Compound & Symmetry & System & Method & Remark & Result \\
\hline
Ga$_3$Ni$_4$Ge & #123 & - & r²SCAN & - & volume 12.1 Å3/atom \\
WLiNa$_2$O$_3$F$_3$ & #146 & - & r²SCAN & doubtful & orientationally averaged effective hole mass (harmonic average) 5.612 m_e \\
LuLiTe$_2$ & #166 & - & B3PW91 & - & computed minimum direct band gap 3.538 eV \\
Zr$_2$SrBaO$_6$ & #44 & - & DFT-LDA & - & volume 13.9 Å3/atom \\
Al$_2$Pt$_3$Sc & #123 & - & DFT-LDA & - & volume 15.0 Å3/atom \\
B5P3Sb2 & R3m & +3% biaxial strain in the (0001) plane, other dimensions held & HSEsol & - & computed band gap 0.91 eV \\
AlBN$_2$ & #7 & +1.5% uniaxial strain along [001], other dimensions held & r²SCAN+rVV10 & - & E(ε) − E(0) 3.725 meV atom⁻¹; uniaxial normal stress (compression negative) 9.320 GPa \\
AuBa$_2$As & #225 & - & PET-OMat-S (machine-learned potential) & - & Tr(κ$_L$)/3 at 300 K 0.808 W/(m K); lattice thermal conductivity (κ$_{xx}$ + κ$_{yy}$ + κ$_{zz}$)/3 at 300 K with one isotope per element 0.809 W/(m K) \\
Sn2GeSe3 & P3m1 & -0.8% biaxial strain in the (11-20) plane & SOGGA11 & doubtful: differences from other cells or methods may come from unequal k-meshes, smearings or other settings & lowest ω$_{opt}$(Γ) (< 0 if imaginary) 79.86 1/cm \\
AuV & #11 & - & r²SCAN & - & lattice constant a 2.741 Å; b 2.781 Å; length of lattice vector c 8.151 Å; density ρ 13.27 g/cm^3; mean nearest-neighbour (NN) spacing 2.610 Å; ∠(a, c) of the conventional cell 93.04 degrees \\
PdNb$_6$Mo & #139 & - & HSE & - & DOS near E$_F$ (about ±0.2 eV) 0.560 states/eV per atom; Hill-averaged shear modulus G$_H$ 68.61 GPa; modulus of elasticity (Hill average) 185.0 GPa; second-order elastic constant C$_{11}$ 301.6 GPa; second-order elastic constant C$_{12}$ 170.8 GPa; second-order elastic constant C$_{13}$ 150.0 GPa \\
GaRbO$_2$ & #122 & - & GGA-PBEsol & - & average electron effective mass 0.35 m_e \\
Pd$_3$Mg$_2$Si & #166 & - & r²SCAN & - & formation energy from the elements -0.69 eV atom⁻¹ \\
KSbS & P21/m & - & HSE12s & - & computed minimum direct band gap 0.977 eV \\
Rh$_2$MgSrGe$_2$ & #164 & - & r²SCAN+SOC & - & volume 19.5 Å3/atom \\
GaCd$_2$LiS$_4$ & #121 & - & SG4 & - & orientationally averaged effective hole mass (harmonic average) 0.474 m_e \\